Simulation summary

gas-phase dissociative ionization e⁻ + Al(vinyl)Cl2 → Al(vinyl)Cl⁺ + Cl + 2 e⁻ by PBE0-D3(BJ)//ωB97X-D3(BJ) (remark: not checked against measurements) -> thermodynamic energy threshold E_thr at 0 K 12.04 eV
Sc adatom on Al-terminated L12 Al3Sc(210), most stable termination, unreconstructed by RPBE (remark: the same calculation in r2SCAN missed its lab check on pure metals' adatoms; a lower path may exist; uses lower magnetic states in which it wasn't relaxed; this ideal face wouldn't be stable in equilibrium) -> energy barrier to migration at right angles to [001] 2.02 eV
gas-phase dissociative electron attachment e⁻ + SiMe2(NHMe) → SiMe(NHMe) + CH3⁻ by CCSD(T)//ωB97X-D3(BJ) (remark: not checked against measurements) -> thermodynamic energy threshold E_thr at 0 K 1.91 eV
aqueous cleavage of the Si-O bond of Si(CH2NH2)(OH)2-OSiH3 (a cluster model of a low-k film or a silane's monolayer) by acid hydrolysis with H3O⁺, 3 additional explicit water molecules, 1 M etchant, associative mechanism by PBE0-D3(BJ)/SMD//B3LYP-D4 (remark: this method missed its lab check) -> activation free energy at 25 °C (largest rise from the reactants or any earlier minimum) 69.4 kJ mol⁻¹, log10 of the Eyring rate constant per bond (s⁻¹) at 25 °C and 1 M etchant 0.6